Computed values

Crystal, Space group, Case, Method, Remark, Calculated band gap [eV]
CuHg2AlSe4, I-4, -, r2SCAN meta-GGA, doubtful: the gap is so narrow that the bands may be crossed or inverted, 0.13
RbCd2BO3Cl2, "R32, rhombohedral", -, HSE06 hybrid DFT, -, 4.11
ScMn5, "F-43m, cubic", -, PBEsol+DMFT, not the ground state, 0.00
Na3Hg2In3Te8, "P-4, tetragonal", at 1.5 GPa, GGA-PBEsol, -, 0.59
SrNiO3, P63mc, -, LMBJ, -, 2.93
Ga5Al3N8, "R3m, rhombohedral", -, GGA-PBEsol, -, 2.13
PbGeSnSSe2, "Amm2, orthorhombic", -, HSE06 hybrid DFT, -, 0.31
FeAsTe, "P21/c, monoclinic", -, HSE06 hybrid DFT, -, 1.67
Mg2CuAlSe4, I-42m, "+3% biaxial strain in the (100) plane, other dimensions held", HSE06 hybrid DFT, -, 2.49
AlInGa2S4Se2, "P1, triclinic", +1.6% uniaxial strain along [010], GLLB-SC, -, 1.78
InGa5Sb6, "P3m1, trigonal", "-3% biaxial strain in the (10-10) plane, other dimensions held", HSE12s, -, 0.30
YCrSi, P4/nmm, -, GGA-PBEsol, not the ground state; doubtful, 0.00
rhombohedral KNbO3, -, -, MS2, -, 2.70
InAl4Sb5, "Imm2, orthorhombic", -, HSE06 hybrid DFT, -, 1.64
Cu2HgSnS2Se2, "Fmm2, orthorhombic", -, r2SCAN meta-GGA, doubtful: the gap is so narrow that the bands may be crossed or inverted, 0.06
BaCaMo2O8, "I-4, tetragonal", -, r2SCAN meta-GGA, -, 4.08